Calculated properties

the gas-phase ion-pair formation e⁻ + RhBr(CO)2 → Rh(CO)2⁺ + Br⁻ + e⁻ / r2SCAN-D4//ωB97X-D3(BJ) (remark: not checked against measurements; a ground state's spin is unsure) / thermochemical reaction threshold ΔE(0 K) 8.01 eV
the gas-phase dissociative ionization e⁻ + SeBr2 → SeBr⁺ + Br + 2 e⁻ / CCSD(T)//ωB97X-D3(BJ) (remark: not checked against measurements) / thermochemical reaction threshold ΔE(0 K) 11.06 eV